Compound	Symmetry	System	Theory	Remark	Result
monoclinic zirconium dioxide	-	hydrogen interstitial defect neighboring lanthanum at the zirconium position, charge +1, spin 1/2, about C1 symmetry, nucleus: Zr with 7 O at 2.03 to 2.32 Å, 3.95 Å from the atom with the most spin	r2SCAN on HSE06 geometries	a lower, rearranged state exists	⁹¹Zr quadrupole coupling constant CQ 24.2 MHz; atomic spin population (Voronoi partitioning) 0.005 electrons
HfZrO4	Pc	Rh on Hf's site, polar orthorhombic phase, Hf and Zr in alternate (001) planes, charge +1, spin 1, about C1 symmetry, nucleus: Zr with 7 O at 2.03 to 2.33 Å, 3.4 Å from the atom with the most spin	HSE	not checked against measurements; the sign means little, as η is near 1	⁹¹Zr quadrupole coupling constant CQ -26.1 MHz; ηQ 0.95
zircon-type ZrSiO₄	-	zirconium vacancy, charge -1, spin 1/2, about C1 symmetry, nucleus: Zr with 8 O at 2.11 to 2.29 Å, 4.22 Å from the atom with the most spin	DD-PBE0 on HSE06 geometries	this charge is never the stable one; the state is in doubt	⁹¹Zr quadrupole coupling constant CQ -21.3 MHz; atomic spin population (Voronoi partitioning) 0.000 electrons